{"compound": "Sn3GeSi2N8", "space_group": "Pm", "system": "+1.5% biaxial strain in the (001) plane", "method": "HSE06@PBE", "theoretical Eg [eV]": 2.63}
{"compound": "NaMgAs", "space_group": "P4/nmm", "method": "PET-OMat-S (machine-learned potential)", "C44 [GPa]": 15.23, "Poisson's ratio (Voigt–Reuss–Hill average)": 0.253, "polycrystalline longitudinal elastic wave velocity vl [km/s]": 4.484, "isotropic aggregate VS [km/s]": 2.579, "Debye temperature from elastic constants [K]": 298.1}
{"compound": "Zn2TlNaF6", "space_group": "Pmm2, #25", "method": "SCAN", "conduction-band effective mass [m_e]": 0.61}
{"compound": "GeSi2N4", "space_group": "Cc, #9", "system": "-0.5% biaxial strain in the (010) plane", "method": "PET-OMAD-S (machine-learned potential)", "average volume per atom [Å^3/atom]": 10.1}